{"compound": "Y3GeC", "space_group": "Cmcm", "method": "mBEEF", "remark": "doubtful: it includes the strain energy of another functional's geometry", "E_f [eV/atom]": -0.67}
{"compound": "Y5Ag", "space_group": "P4/mmm", "method": "PBEsol", "bulk modulus B [GPa]": 48}
{"compound": "Zr5In", "space_group": "Cmmm", "method": "MACE-MPA-0 (machine-learned potential)", "lowest optical-branch frequency at the BZ center (negative for an imaginary mode) [cm⁻¹]": 75.07}
{"compound": "Ba3Al2GeSi", "system": "(100) thin film, thickness: approx. 11 Å, indexing: ordered cell, substitution: Zn for outermost Al", "method": "r²SCAN", "work function φ [eV]": 2.69}
{"compound": "Sn3Te4", "space_group": "R-3m", "method": "r2SCAN+rVV10", "electronic density of states near the Fermi level (within about 0.4 eV) [states/eV per atom]": 0.504}
{"compound": "Ni3Si4(001)", "space_group": "C2/m", "system": "thickness t = 9.0 Å", "method": "PBEsol", "work function φ [eV]": 4.45}
{"compound": "Co2Pd7Ni5", "space_group": "P3m1", "system": "Ag_{Ni} center (site 5 of 5), doped with 6.67% silver", "method": "r²SCAN", "a [Å]": 2.686, "unit-cell parameter c [Å]": 29.69, "average distance from the dopant site to its 12 nearest neighbors [Å]": 2.700, "change in average atomic volume [%]": 1.245}
{"compound": "K2W2O7", "space_group": "P21/c", "system": "(010) surface, 20.6 Å film", "method": "LDA", "IP [eV]": 5.89}
{"compound": "Pb2Ge8SeS3Te6", "space_group": "Cm", "method": "r²SCAN", "direction-averaged hole mass m_h (harmonic mean) [m₀]": 0.339, "mixing enthalpy with respect to Cm PbGe4S2Te3 and Cm PbGe4Se2Te3 [meV atom⁻¹]": 0.536}
{"compound": "CaPdNi2", "space_group": "R-3m", "system": "V_{Ni}^0 center, vs. pure elements, 36 atoms/cell", "method": "HSE06", "remark": "doubtful: it includes the strain energy of another functional's geometry", "defect formation enthalpy ΔH_f [eV]": 1.00}
{"compound": "PtTeSe4", "system": "ultrathin sheet", "method": "r²SCAN", "IP [eV]": 5.24}
{"compound": "Zn2GeSe4", "space_group": "I-42d", "method": "r²SCAN", "E_f [eV/atom]": -0.50}